1. thallous carbonate (space group C2/m, No. 12): GGA-PBEsol heat of formation -1.16 eV atom⁻¹ [expt.: formation enthalpy = -700 kJ/mol (298 K)]
2. Pb5STe4 (space group C2/m): HSE heat of formation -0.47 eV atom⁻¹
3. Fr2GeAs2 (space group Ibam): HSE heat of formation -0.43 eV atom⁻¹
4. ScPd2Sn (space group P63/mmc): GGA-PBEsol heat of formation -0.85 eV atom⁻¹
5. Pb₆SSe₃Te₂ (space group C2/m, No. 12): DFT-LDA (remark: doubtful: it includes the strain energy of another functional's geometry) heat of formation -0.44 eV atom⁻¹
6. ScGeNbO6 (space group P42nm): r²SCAN heat of formation -2.79 eV atom⁻¹
7. Rh₂Al₅ (space group P6₃/mmc, No. 194): r2SCAN-L (remark: doubtful: it includes the strain energy of another functional's geometry) heat of formation -0.73 eV atom⁻¹
8. ordered Hf₁.₅Ti₀.₅BiP (space group P3m1, No. 156): PET-MAD-S 1.6 (machine-learned potential) heat of formation -0.90 eV atom⁻¹
9. SrCoTeO₅ (space group C2/c, No. 15): r2SCAN+rVV10 (remark: doubtful: it includes the strain energy of another functional's geometry) heat of formation -1.82 eV atom⁻¹
10. AlGa3O4 (space group C2): MACE-MPA-0 (machine-learned potential) heat of formation -1.91 eV atom⁻¹
11. Li2MgNi3H9 (space group P-3m1): r²SCAN heat of formation -0.29 eV atom⁻¹
12. ordered In₀.₂₅Ga₀.₇₅Te₀.₅Se₀.₅ (space group Cm, No. 8), atomically thin sheet, 1L: rev-vdW-DF2 heat of formation -0.32 eV atom⁻¹
13. CsRbCaH₄ (space group Cmcm, No. 63): MACE-MPA-0+D3(BJ) (machine-learned potential) heat of formation -0.46 eV atom⁻¹
14. ordered Mg₀.₄Cd₀.₃Hg₀.₃S₀.₂Se₀.₈ (space group Pm, No. 6): WC heat of formation -0.72 eV atom⁻¹
15. Al₂SnBr₆ (space group R3, No. 146): r2SCAN+D3(BJ) heat of formation -1.16 eV atom⁻¹
16. LaPd₆Te₂ (space group I4mm, No. 107): PET-MAD-S 1.6 (machine-learned potential) heat of formation -0.56 eV atom⁻¹